Ga2Al3P5 [No. 119], at p = 6 GPa by r2SCAN → hole effective mass (harmonic mean over directions) 0.326 m0
LuYAl2O6 [No. 164] by TPSS → hole effective mass (harmonic mean over directions) 1.173 m0
Sn7GeO8 [Cm] by rev-vdW-DF2 → hole effective mass (harmonic mean over directions) 1.036 m0
BaCaHf2O6 [No. 121] by optB86b-vdW (remark: doubtful) → hole effective mass (harmonic mean over directions) 1.316 m0
K4AgAlSn2 [C2/m] by revPBE → hole effective mass (harmonic mean over directions) 0.804 m0
ScSbSe2Te [No. 160], +0.75% axial strain in the [1-100] direction by r2SCAN+rVV10 → hole effective mass (harmonic mean over directions) 0.287 m0, strain energy per atom 0.317 meV atom⁻¹, uniaxial stress (tension positive) 0.521 GPa
KLi2AuO2 [No. 40] by vdW-DF-C09 → hole effective mass (harmonic mean over directions) 0.864 m0, E − E(I4mm ordering) 178.3 meV atom⁻¹
Al5C3N [P63/mmc], +2% uniaxial strain along [0001] by PBEsol → hole effective mass (harmonic mean over directions) 0.684 m0, strain energy per atom 3.949 meV atom⁻¹, uniaxial stress (tension positive) 5.625 GPa